DFT results

HfZrN2 (P-3m1) / LAK / calculated band gap E_g 0.00 eV
orthorhombic Al₂CuZnPd₄ (Cmmm, orthorhombic) / HSEsol / calculated band gap E_g 0.00 eV
rhombohedral Sn₄MgSe₅ (R3̄m, rhombohedral), biaxially strained by +1% in the (0001) plane / r²SCAN / calculated band gap E_g 0.00 eV
triclinic ScRbGeBr₃Cl₃ (P1, triclinic) / mBEEF / calculated band gap E_g 3.29 eV
tetragonal AgPdY₂ (P4/mmm, tetragonal) / HSE / calculated band gap E_g 0.00 eV
Na3EuBi2S6 (C2/m) / HSE (remark: doubtful) / calculated band gap E_g 0.75 eV
scheelite-type ZrGeO₄, biaxially strained by +1.6% in the (100) plane / HSE / calculated band gap E_g 5.65 eV
rhombohedral GaAlN₂ (R3̄m, rhombohedral) / HSE / calculated band gap E_g 3.72 eV
rhombohedral GaScN₂ (R3̄m, rhombohedral), +2.4% [112̄0] uniaxial strain / GGA-PBEsol / calculated band gap E_g 1.39 eV
AgCuSc2S4 (I-42m) / HSE / calculated band gap E_g 2.53 eV
tetragonal SnNiAg (P4₂/mmc, tetragonal) / HSE / calculated band gap E_g 0.00 eV
hexagonal AuPt₄Ba (P6̄m2, hexagonal) / r²SCAN / calculated band gap E_g 0.00 eV
tetragonal RbCsBr₂F₂ (I4mm, tetragonal) / B3LYP+SOC / calculated band gap E_g 3.79 eV
monoclinic Ga₂Al₃Sb₂As₃ (Cm, monoclinic), biaxially strained by +1% in the (001) plane / GGA-PBEsol / calculated band gap E_g 0.80 eV
magnetite (Fe3O4) (Fd-3m), at 5 GPa / r²SCAN / calculated band gap E_g 0.00 eV
rhombohedral Hg₃ZnTe₄ (R3m, rhombohedral) / revM06 / calculated band gap E_g 1.64 eV